Q: What does harmonic transition-state theory on optB88-vdW//rev-vdW-DF2 give for removal of the CH3C(CH)CHC(CH2)CH3 ligand from adsorbed Ru(CH3C(CH)CHC(CH2)CH3) on Ru(10-15) to form Ru* + CH3C(CH)CHC(CH2)CH3* (remark: the same calculation in rev-vdW-DF2 missed its lab check on barriers; the barrier may be far too high, as the path may not begin at the reactant's lowest pose)?
A: The log10(k1/s⁻¹), forward step, T = 200 °C is -1.3, the log10(k1/s⁻¹), forward step, T = 300 °C is 1.3, the log10(k1/s⁻¹), forward step, T = 400 °C is 3.1 and the base-10 logarithm of the per-site reverse rate constant in s⁻¹ at 300 °C and unit coverages is 5.8.

Q: What does harmonic transition-state theory on optB88-vdW//rev-vdW-DF2 give for the reaction chain-C6* → 2 CCC* on Rh(211) (chain-C6: a chain of bare carbon atoms) (remark: the same calculation in rev-vdW-DF2 missed its lab check on barriers)?
A: The log10(k1/s⁻¹), forward step, T = 200 °C is -0.8, the log10(k1/s⁻¹), forward step, T = 300 °C is 1.8, the log10(k1/s⁻¹), forward step, T = 400 °C is 3.6 and the base-10 logarithm of the per-site reverse rate constant in s⁻¹ at 300 °C and unit coverages is 0.5.

Task: estimate the harmonic transition-state theory on RPBE//rev-vdW-DF2 result for the elementary step CHCHCHC* + * → CCHCHC* + H* on Mo(110).
Answer: log10(k1/s⁻¹), forward step, T = 200 °C 7.4, log10(k1/s⁻¹), forward step, T = 300 °C 8.4, log10(k1/s⁻¹), forward step, T = 400 °C 9.2 and base-10 logarithm of the per-site reverse rate constant in s⁻¹ at 300 °C and unit coverages 4.8